Computed values

Task: estimate the r2SCAN meta-GGA result for Cd3F2Br4 (space group I4/mmm) (+2.4% biaxial strain in the (001) plane).
Answer: energy relative to the unstrained structure 6.591 meV/atom and mean in-plane normal stress in the tension-positive convention 1.366 GPa